Computed values

* MgY₂ScC (P4/mmm, tetragonal), neutral vacant C site, supercell size: 30 atoms, reference: pure elements: r2SCAN+D3(BJ) E_f 1.28 eV
* Cd₃SSe₂ (P3m1, trigonal), In substituting for Cd (site 3 of 6), 1 of 18 replaced: HSE06 (remark: doubtful) total spin moment ms of the cell 0.000 μB, largest single-site spin moment (m_max) 0.000 μB
* TaRu₃Ge₂, slab model of the (101) surface, film thickness ~11 Å, plane indexed on the ordered lattice, Ni replacing the outermost Ru atoms: HSE06 E_vac − EF 4.90 eV
* CoPd₂Ni₄ (R3m, rhombohedral): SevenNet-l3i5 (machine-learned potential) incompressibility 193 GPa
* Ca₂CoC (I4̄2d, tetragonal), Ba substituting for Ca, 1 of 12 replaced: r2SCAN a 10.00 Å, unit cell dimension c 3.589 Å, ⟨d⟩ from the doped site to its 4 NNs 2.912 Å, ΔV_atom/V_atom 2.033 %
* InCrO2 (R-3m), (11-20) surface, 7.5 Å film: LDA E_vac − EF 4.03 eV
* Sc₂Ni₂Si(100) (Immm, orthorhombic), thickness t = 5.8 Å: r2SCAN nearest-neighbor distance averaged over all atoms 2.450 Å, film thickness measured between the outermost atomic centers 3.952 Å, shortest interatomic distance d_min 2.255 Å
* TaNb₂W₃(110) (P4/mmm, tetragonal), thickness t = 9.1 Å: r2SCAN+SOC E_vac − EF 4.72 eV